First-principles data

Co substituting for Si at the coincidence interface of B20 CoSi(001) with TiN(001), 1 antisite/0.77 nm², 4:9 surface-cell match, twist angle 0°, strain in TiN of -2.4% and -2.4% by PBEsol (remark: the same calculation in r2SCAN missed its lab check; an idealized interface, with no sites tried inside the TiN; the interface was relaxed in a higher electronic state) -> Rice–Wang ΔW$_{sep}$ per antisite atom, antisite on the TiN fracture surface (negative = embrittling) 4.89 eV
Co substituting for Si at the coincidence interface of B20 CoSi(001) with Ta-terminated WC-type TaN(0001), 1 antisite/1.54 nm², 8:21 surface-cell match, twist angle 0°, strain in TaN of -0.5% and -1.5% by r2SCAN (remark: this method missed its lab check; an idealized interface, with no sites tried inside the TaN; the host has moments that may be an artifact; the interface was relaxed in a higher electronic state; the conductor would break within itself first) -> Rice–Wang ΔW$_{sep}$ per antisite atom, antisite on the CoSi fracture surface (negative = embrittling) 0.71 eV, change in W$_{sep}$ per unit area, antisite on the CoSi side after fracture 0.07 J/m2
Si substituting for Ni at the metastable form of the coincidence interface of Si-terminated NiSi2(111) with N-terminated TiN(111), one antisite atom per 0.88 nm², matched at 7:12 surface cells, rotated by 10.9°, TiN strained by -2.8% and -2.8% by PBEsol (remark: the same calculation in r2SCAN missed its lab check; an idealized interface, with no sites tried inside the TiN; the clean interface may be only metastable; the conductor would break within itself first; the fracture surfaces are metastable) -> Rice–Wang ΔW$_{sep}$ per antisite atom, antisite on the NiSi$_{2}$ fracture surface (negative = embrittling) -0.60 eV
W substituting for Si at the coincidence interface of tetragonal WSi2(110) with Si-terminated 3C-SiC(111), 1 antisite/0.71 nm², 4:9 surface-cell match, twist angle 0.2°, strain in SiC of -1.7% and -2.5% by RPBE (remark: the same calculation in r2SCAN missed its lab check; an idealized interface, with no sites tried inside the SiC) -> Rice–Wang ΔW$_{sep}$ per antisite atom, antisite on the WSi$_{2}$ fracture surface (negative = embrittling) -0.09 eV
Mo_Si at the (114)[1$\bar{1}$0] symmetric tilt grain boundary in C11b MoSi$_{2}$, areal concentration: one antisite defect in every 0.81 nm² by r2SCAN (remark: not checked against measurements; the fracture surfaces are metastable; the host has moments that may be an artifact) -> Rice-Wang change in cleavage energy per antisite atom, negative when the antisite atom embrittles, with the atom kept in the surface site it has on cleavage 1.23 eV, change in the work of separation per area (antisite atom left where the cleavage finds it) 0.24 J/m², free-surface segregation energy from a substitutional site in bulk MoSi2 (negative if bound) (antisite atom left where the cleavage finds it) -1.93 eV
Si substituting for Ni at the Σ11 (113)[1-10] symmetric tilt grain boundary in fluorite NiSi2, one antisite atom per 0.72 nm² by r2SCAN (remark: not checked against measurements) -> Rice-Wang Δ(2γ_int) per antisite atom, negative if embrittling, with the antisite atom at its most stable site on either fracture surface -1.22 eV, areal change in work of separation, antisite atom at its most stable site on either fracture surface -0.27 J/m2, antisite free-surface segregation energy, preferred site on either fracture surface vs bulk NiSi$_{2}$ substitutional site (negative if favourable) -1.83 eV
Ti substituting for Si at the coincidence interface of C54 TiSi2(001) with Ru(0001), one antisite atom per 0.79 nm², matched at 1:3 surface cells, rotated by 29.9°, Ru strained by 2% and 1.4%, with a the shortest axis and c the longest by r2SCAN (remark: this method missed its lab check; an idealized interface, with no sites tried inside the Ru; the conductor would break within itself first) -> Rice–Wang ΔW$_{sep}$ per antisite atom, antisite on the TiSi$_{2}$ fracture surface (negative = embrittling) -0.79 eV, change in W$_{sep}$ per unit area, antisite on the TiSi$_{2}$ side after fracture -0.16 J/m2
Ni_Al substitution at the CSL Σ9 (221)[1$\bar{1}$0] symmetric tilt boundary in NiAl (CsCl structure), areal concentration: one antisite defect in every 0.74 nm² by RPBE (remark: not checked against measurements; the cut leaves faces that lie above the crystal's plain ones) -> Rice-Wang Δ(2γ_int) per antisite atom, negative if embrittling, with the antisite atom at its most stable site on either fracture surface 0.00 eV
Si substituting for Mo at the coincidence interface of tetragonal MoSi2(110) with N-terminated wurtzite AlN(000-1), 1 antisite/0.71 nm², 4:9 surface-cell match, twist angle 0.1°, strain in AlN of -2.8% and -3.1% by PBEsol (remark: the same calculation in r2SCAN missed its lab check; an idealized interface, with no sites tried inside the AlN; the conductor would break within itself first; the fracture surfaces are metastable) -> Rice–Wang ΔW$_{sep}$ per antisite atom, antisite on the MoSi$_{2}$ fracture surface (negative = embrittling) -2.00 eV
Si substituting for Ni at the (111) twin boundary in MnP-type NiSi, one antisite atom per 1.14 nm² by RPBE (remark: not checked against measurements; the cut leaves faces that lie above the crystal's plain ones) -> Rice-Wang Δ(2γ_int) per antisite atom, negative if embrittling, with the antisite atom at its most stable site on either fracture surface -1.56 eV
Si substituting for Ni at the coincidence interface of Pnma NiSi(010) with Ta-terminated WC-type TaN(0001), 1 antisite/1.42 nm², 5:19 surface-cell match, twist angle 7.4°, strain in TaN of 3.5% and -3% by RPBE (remark: the same calculation in r2SCAN missed its lab check; an idealized interface, with no sites tried inside the TaN; a lower, rearranged form on a fracture surface isn't counted; the conductor would break within itself first) -> Rice–Wang ΔW$_{sep}$ per antisite atom, antisite on the NiSi fracture surface (negative = embrittling) -0.32 eV
Si substituting for Co at the coincidence interface of Si-terminated CoSi2(111) with Si-terminated 3C-SiC(111), 1 antisite/1.10 nm², 9:13 surface-cell match, twist angle 13.9°, strain in SiC of 1.5% and 1.5% by r2SCAN (remark: this method missed its lab check; an idealized interface, with no sites tried inside the SiC) -> Rice–Wang ΔW$_{sep}$ per antisite atom, antisite on the CoSi$_{2}$ fracture surface (negative = embrittling) -1.49 eV, change in W$_{sep}$ per unit area, antisite on the CoSi$_{2}$ side after fracture -0.22 J/m2
Si substituting for Ti at the (131) twin boundary in C54 TiSi2, one antisite atom per 0.73 nm², with a the shortest axis and c the longest by r2SCAN (remark: not checked against measurements) -> Rice-Wang Δ(2γ_int) per antisite atom, negative if embrittling, with the antisite atom at its most stable site on either fracture surface -1.98 eV, areal change in work of separation, antisite atom at its most stable site on either fracture surface -0.43 J/m2, antisite free-surface segregation energy, preferred site on either fracture surface vs bulk TiSi$_{2}$ substitutional site (negative if favourable) -3.20 eV
Cu on the Al sublattice at the metastable structure of the Σ5 (310)[001] symmetric tilt boundary in θ-CuAl$_{2}$, areal concentration: one antisite defect in every 0.91 nm² by RPBE (remark: not checked against measurements) -> Rice-Wang Δ(2γ_int) per antisite atom, negative if embrittling, with the antisite atom at its most stable site on either fracture surface 0.21 eV
W_Si at the (114)[1$\bar{1}$0] symmetric tilt grain boundary in C11b WSi$_{2}$, areal concentration: one antisite defect in every 0.82 nm² by r2SCAN (remark: not checked against measurements; the fracture surfaces are metastable) -> Rice-Wang Δ(2γ_int) per antisite atom, negative if embrittling, with the antisite atom at its most stable site on either fracture surface 0.18 eV, areal change in work of separation, antisite atom at its most stable site on either fracture surface 0.04 J/m2, antisite free-surface segregation energy, preferred site on either fracture surface vs bulk WSi$_{2}$ substitutional site (negative if favourable) -3.07 eV
Sc-for-Al substitution at the CSL interface of Al$_{3}$Sc(111) and Ti-terminated TiN(111), 1 antisite/0.87 nm², 1:4 surface-cell match, twist angle 0°, strain in TiN of -3.4% and -3.4% by RPBE (remark: the same calculation in r2SCAN missed its lab check; an idealized interface, with no sites tried inside the TiN; the conductor would break within itself first) -> Rice–Wang ΔW$_{sep}$ per antisite atom, antisite on the Al$_{3}$Sc fracture surface (negative = embrittling) -0.38 eV
Si_Mo substitutional defect at the coincidence-site interface of tetragonal-phase MoSi$_{2}$(110) and N-terminated WC-structured TaN(0001), 1 antisite/0.71 nm², 4:9 surface-cell match, twist angle 0.1°, strain in TaN of 2.8% and 2.5% by r2SCAN (remark: this method missed its lab check; an idealized interface, with no sites tried inside the TaN; the host has moments that may be an artifact; the fracture surfaces are metastable) -> Rice–Wang ΔW$_{sep}$ per antisite atom, antisite on the MoSi$_{2}$ fracture surface (negative = embrittling) -1.62 eV, change in W$_{sep}$ per unit area, antisite on the MoSi$_{2}$ side after fracture -0.37 J/m2
Si_W substitutional defect at the coincidence-site interface of tetragonal-phase WSi$_{2}$(110) and Ta-terminated WC-structured TaN(0001), 1 antisite/0.71 nm², 4:9 surface-cell match, twist angle 0.2°, strain in TaN of 3.1% and 2.3% by RPBE (remark: the same calculation in r2SCAN missed its lab check; an idealized interface, with no sites tried inside the TaN; the conductor would break within itself first) -> Rice–Wang ΔW$_{sep}$ per antisite atom, antisite on the TaN fracture surface (negative = embrittling) -1.21 eV
Si substituting for Co at the coincidence interface of B20 CoSi(001) with two sheets of graphene, one antisite atom per 0.77 nm², matched at 4:15 surface cells, rotated by 15°, graphene strained by 0.8% and -3% by rev-vdW-DF2 (remark: the same calculation in r2SCAN missed its lab check; an idealized interface, with no sites tried inside the graphene; the interface was relaxed in a higher electronic state) -> Rice–Wang ΔW$_{sep}$ per antisite atom, antisite on the CoSi fracture surface (negative = embrittling) -0.14 eV
substitutional Sc on the Al site at the Al$_{3}$Sc(111)/Ru(0001) coincidence interface, 1 antisite/0.87 nm², supercell matching 3:13 surface cells, rotation θ = 16.1°, ε(Ru) = 2.7%, 2.7% by PBEsol (remark: the same calculation in r2SCAN missed its lab check; an idealized interface, with no sites tried inside the Ru; the conductor would break within itself first) -> Rice–Wang ΔW$_{sep}$ per antisite atom, antisite on the Al$_{3}$Sc fracture surface (negative = embrittling) 0.03 eV
Ru on the Al site at the coincidence interface between RuAl(110) and Si-terminated 3C-SiC(111), 1 antisite/1.64 nm², 13:20 surface-cell match, twist angle 16.1°, strain in SiC of 0.8% and -1.3% by RPBE (remark: the same calculation in r2SCAN missed its lab check; an idealized interface, with no sites tried inside the SiC) -> Rice–Wang ΔW$_{sep}$ per antisite atom, antisite on the RuAl fracture surface (negative = embrittling) 0.64 eV
Ti substituting for Si at the coincidence interface of C54 TiSi2(001) with bcc Ta(110), one antisite atom per 1.18 nm², matched at 6:15 surface cells, rotated by 10.7°, Ta strained by 1.6% and 0.2%, with a the shortest axis and c the longest by RPBE (remark: the same calculation in r2SCAN missed its lab check; an idealized interface, with no sites tried inside the Ta; the conductor would break within itself first) -> change in work of separation per antisite atom after Rice and Wang, antisite on the Ta fracture surface, negative if embrittling 2.77 eV
Si substituting for Mo at the coincidence interface of tetragonal MoSi2(110) with Ru(0001), 1 antisite/1.24 nm², supercell matching 7:19 surface cells, rotation θ = 4.2°, ε(Ru) = 1.6%, 1.3% by r2SCAN (remark: this method missed its lab check; an idealized interface, with no sites tried inside the Ru; a lower structure may exist; a lower, rearranged form isn't counted; the conductor would break within itself first) -> Rice–Wang ΔW$_{sep}$ per antisite atom, antisite on the MoSi$_{2}$ fracture surface (negative = embrittling) -0.88 eV, change in W$_{sep}$ per unit area, antisite on the MoSi$_{2}$ side after fracture -0.11 J/m2
Co substituting for Si at the coincidence interface of B20 CoSi(001) with Ru(0001), 1 antisite/0.96 nm², supercell matching 5:15 surface cells, rotation θ = 11.6°, ε(Ru) = 2.5%, -1.4% by RPBE (remark: the same calculation in r2SCAN missed its lab check; an idealized interface, with no sites tried inside the Ru; the interface was relaxed in a higher electronic state; the host has moments that may be an artifact; the conductor would break within itself first) -> change in work of separation per antisite atom after Rice and Wang, antisite on the Ru fracture surface, negative if embrittling 1.67 eV
Ti substituting for Si at the coincidence interface of C54 TiSi2(001) with Ti-terminated TiN(111), 1 antisite/1.38 nm², supercell matching 7:19 surface cells, rotation θ = 4.2°, ε(TiN) = -3.1%, -3.6%, with a < b < c by RPBE (remark: the same calculation in r2SCAN missed its lab check; an idealized interface, with no sites tried inside the TiN; a lower, rearranged form isn't counted; the host has moments that may be an artifact; the interface was relaxed in a higher electronic state; the conductor would break within itself first) -> Rice–Wang ΔW$_{sep}$ per antisite atom, antisite on the TiSi$_{2}$ fracture surface (negative = embrittling) -0.80 eV
Co in place of Si at the Σ = 5 (310) symmetric tilt grain boundary (tilt axis [001]) in fluorite CoSi$_{2}$, areal concentration: one antisite defect in every 0.89 nm² by r2SCAN (remark: not checked against measurements; the host has moments that may be an artifact; the fracture surfaces are metastable) -> Rice-Wang Δ(2γ_int) per antisite atom, negative if embrittling, with the antisite atom at its most stable site on either fracture surface -0.67 eV, areal change in work of separation, antisite atom at its most stable site on either fracture surface -0.12 J/m2, antisite free-surface segregation energy, preferred site on either fracture surface vs bulk CoSi$_{2}$ substitutional site (negative if favourable) -1.83 eV
Si substituting for Co at the coincidence interface of Si-terminated CoSi2(111) with Ta-terminated WC-type TaN(0001), 1 antisite/0.86 nm², 7:12 surface-cell match, twist angle 10.9°, strain in TaN of -2.2% and -2.2% by r2SCAN (remark: this method missed its lab check; an idealized interface, with no sites tried inside the TaN; the conductor would break within itself first) -> Rice–Wang ΔW$_{sep}$ per antisite atom, antisite on the CoSi$_{2}$ fracture surface (negative = embrittling) -1.06 eV, change in W$_{sep}$ per unit area, antisite on the CoSi$_{2}$ side after fracture -0.20 J/m2
Al substituting for Ru at the coincidence interface of RuAl(110) with N-terminated TiN(111), one antisite atom per 1.64 nm², matched at 13:21 surface cells, rotated by 11.3°, TiN strained by 1.7% and -1.2% by PBEsol (remark: the same calculation in r2SCAN missed its lab check; an idealized interface, with no sites tried inside the TiN) -> Rice–Wang ΔW$_{sep}$ per antisite atom, antisite on the TiN fracture surface (negative = embrittling) -0.49 eV